Calculated properties

crystal; symmetry; system; theory; result; measured
SnCdO3; R32; -3% biaxial strain in the (0001) plane; PBEsol; "unit cell dimension a 5.400 angstrom; c-axis length 14.86 angstrom; mass density 7.412 g/cm3; nearest-neighbor distance averaged over all atoms 2.092 angstrom; minimum distance from Cd to its nearest neighbors 2.156 angstrom; distance from cadmium to the furthest atom in its first coordination sphere 2.406 angstrom"; unstrained SnCdO3 (perovskite type, Pnma): density 7.615 g/cm³ (X-ray cell volume)
ScGaN2; P4/mmm; -; PBE; "unit cell dimension a 3.116 angstrom; c-axis length 4.438 angstrom; mass density 5.499 g/cm3; nearest-neighbor distance averaged over all atoms 2.203 angstrom; minimum distance from Sc to its nearest neighbors 2.203 angstrom; distance from scandium to the furthest atom in its first coordination sphere 2.219 angstrom"; -
Co5ZnO8; F-43m; -; PBE+U; largest atomic spin magnetic moment 2.650 Bohr magnetons; -
Al3B3N4Sb2; Cm; -; LDA; electronic density of states near the Fermi level (within about 0.4 eV) 0.104 states/eV per atom; -